Simulation summary

1. amorphous InGaZnO4 of low density (5.24 g/cm³), In atom (bonded to 5 O; 2.75 Å from the defect) at interstitial H (charge +1; as a hydroxyl; nearest metals In at 2.6 Å, Zn at 2.6 Å, Ga at 2.7 Å, In at 2.8 Å and Zn at 2.8 Å): r2SCAN (remark: not checked against measurements; a learned potential made the glass; without the cell's charged background, about 0.2 eV higher per unit of positive charge; with the core hole its sign may differ) initial-state In 1s core-level binding energy shift relative to the In average in the defect-free film 0.45 eV, In 1s binding energy shift in the initial-state approximation, relative to the same atom without the defect 0.29 eV